{"compound": "indium gallium aluminum nitride (InGaAlN3)", "space_group": "P3m1", "system": "at a pressure of 5 GPa", "method": "DFT (PBEsol)", "lowest optical-branch frequency at the BZ center (negative for an imaginary mode) [cm^-1]": 89.27, "mean phonon thermal conductivity κ_ph at a temperature of 300 K [W/(m·K)]": 71.57, "phonon thermal conductivity perpendicular to the c-axis at 300 K [W/(m·K)]": 86.03, "κ_ph ∥ c at 300 K [W/(m·K)]": 42.63, "average lattice thermal conductivity of the isotopically pure crystal at 300 K [W/(m·K)]": 73.71}
{"compound": "Pt3Cd", "space_group": "Pm-3m", "method": "rev-vdW-DF2", "remark": "doubtful: differences from other cells or methods may come from unequal k-meshes, smearings or other settings", "lowest optical-branch frequency at the BZ center (negative for an imaginary mode) [cm^-1]": 109.6}
{"compound": "intermetallic LaYCu2", "space_group": "Fm-3m", "method": "HSE06 hybrid DFT", "remark": "doubtful: it includes the strain energy of another functional's geometry", "ΔH_f [eV/atom]": -0.18}
{"compound": "Ga4In2PSb5", "space_group": "P3m1", "method": "r2SCAN meta-GGA", "remark": "without LO-TO splitting", "highest Γ-point phonon frequency [cm^-1]": 342}